crystal & case & theory & remark & quadrupole coupling C_Q of ⁶⁷Zn [MHz] \\
\hline
amorphous InGaZnO4 (cooled at 3 K/ps) & Zn atom (bonded to 4 O; 3.66 Å from the defect) at interstitial H (charge -1; as a hydroxyl; nearest metals Ga at 2.6 Å, Ga at 2.6 Å, Zn at 3.1 Å, Zn at 3.1 Å and Zn at 3.2 Å) & HSE06 on r2SCAN geometries & such values missed their lab check; a learned potential made the glass; metals trap two of the electrons, and in HSE06 such forms are almost never as stable as charge +1; includes a lasting rearrangement of the glass & 9.2 \\